Simulation summary

r2SCAN+rVV10 run on hydroxylated hexagonal La₂O₃(0001) surface at a coverage of 10.0 OH nm⁻², surface O atom (bonded to 2 La, and to Ta of the adsorbate; 0.1 Å above the adsorbate-free surface's top heavy atom) beside the adsorbed product of the step O-H* + Ta(NMe2)5 → O-Ta(NMe2)4* + HNMe2, surface concentration Γ = 0.83 nm⁻² (remark: one of several forms of this termination; the surface is metastable, as it has a lower form; the product may have lower forms) finished: minimum O–La bond length = 2.54 angstrom, largest bonded O–La distance = 2.58 angstrom, oxygen–tantalum bond distance to the adsorbate = 1.89 angstrom